Simulation summary

compound  symmetry  case  functional  remark  result
(0001) surface of LaF3  -  ligand transfer F* + Al(CH3)3 → CH3* + AlF(CH3)2, which hands CH3 to a top La atom (originally bonded to 9 F; already with 1 CH3 in place of as many F), simulation cell with a 1.33 nm² cross-section parallel to the surface  rev-vdW-DF2//r²SCAN+rVV10  not checked against measurements; the ligand ends on another atom  reaction energy ΔE = E(separated products) − E(separated reactants) 0.80 eV; E_des(product) 0.77 eV
tetragonal Ta4N3  I4/mmm  Sb_{i} migration, NaCl-derived structure with ordered structural vacancies  PBEsol on r²SCAN geometries  not checked against measurements; a lower path may be missing  barrier to migration parallel to the (001) plane 4.36 eV; upper bound on the migration barrier for three-dimensional diffusion 5.18 eV; solution energy at the highest saddle point, relative to bulk Sb 12.11 eV
vitreous Zn2SiO4  -  reaction Si-O + NH3 → Si-NH2 + H-O of one molecule with one Si-O bond, at one 1.6 Å bond between the attacked Si (bonded to 4 O) and the leaving O (bonded to 1 Si and 1 Zn, bond angle 109°), selected for its low transition state  transition-state theory on r²SCAN+rVV10  not checked against measurements; a learned potential made the glass; other bonds change too; the search is unsure in glasses with a metal; includes the molecule's move from another atom, where it may react more easily; leaves out any barrier to the bond's final parting; no tunnelling or back reaction  log10 of the rate constant in s⁻¹ from the pre-reaction complex at 400 °C 5.1; log10 of the rate constant in s⁻¹ from the pre-reaction complex at 900 °C 8.5
bixbyite In2O3  Ia-3  Ge on In's site next to Mg on In's site, charge +1, spin 1/2, on the In site with 6 O at a mean 2.18 Å and the In site with 6 O at a mean 2.19 Å, about C1 symmetry, nucleus: O with 1 Mg at 2.12 Å and 2 In at 2.29 to 2.32 Å, with the most spin  HSE06  a lower, rearranged state exists  ¹⁷O Fermi contact term -49.2 MHz; uniaxial hyperfine constant b of the oxygen-17 nucleus (A∥ = a + 2b) -115 MHz; CQ(¹⁷O) -13.2 MHz; asymmetry parameter η 0.10; Voronoi atomic spin population ρ 0.773 electrons; integrated s spin density inside the atomic PAW sphere 0.012 electrons
densified non-crystalline SiO2  -  reaction Si-O + NH3 → Si-NH2 + H-O of one molecule with one Si-O bond, initial state with the molecule next to one 1.65 Å bond chosen for a low-lying TS, where the attacked Si has 4 O neighbors and the leaving O has 2 Si, at 123° to that bond  r²SCAN+rVV10  the glass is a bond-switching model  Bader charge on Si at the site of attack 3.26 e; Bader effective charge of the departing O atom -1.62 e; Bader charge on the N atom of the molecule -1.44 e; Bader charge q(H) of the transferred atom 0.52 e
Si0.5Ge0.5(100)-(2×1):H with one H per dimer atom  -  Cl atom (in Cl3Ti; bonded to Ti; one of 3 alike) of the adsorbed product of the step Si-H* + TiCl4 → Si-TiCl3* + HCl, adsorbate coverage of 0.82 per nm²  PBEsol ΔSCF on r²SCAN+rVV10 geometries  its lab check passed, but had no case like this; one random arrangement of the alloy; the product may have lower forms; less sure, as electrons probably drifted into a level that the hole pulls down  Cl 2p3/2 core-level binding energy (CLBE, from the surface's pre-adsorption vacuum level, aligned to one measured peak) 203.78 eV
outward diffusion of B at the Ni-terminated δ-Ni2Si(100) surface  -  axes b < a < c, 1.9 B atoms/nm², from its most stable site 2.15 to 4.3 Å deep to that up to 2.15 Å deep  rev-vdW-DF2 + harmonic transition-state theory  not checked against measurements; a host atom moved far off its site; metastable, as a structure with a displaced host atom lies lower; a whole plane shifted sideways, so it may depend on the slab's size  common logarithm of the first-order rate constant (s⁻¹) at 200 °C 7.0; common logarithm of the first-order rate constant (s⁻¹) at 300 °C 8.0; common logarithm of the first-order rate constant (s⁻¹) at 400 °C 8.7
clean Ge(001)-2×1  -  reaction GeH3CH3(g) → GeH2CH3* + H* (dissociative adsorption) at the two atoms of one dimer (bare Ge and bare Ge), 2.56 nm² cell  RPBE//r²SCAN+rVV10  r2SCAN+rVV10 missed its lab check on barriers  barrier height referenced to the adsorbed state 0.56 eV; transition state energy with respect to the isolated reactants 0.72 eV; reverse activation energy 1.65 eV; ΔE‡_overall, largest rise from any state to a subsequent one 0.72 eV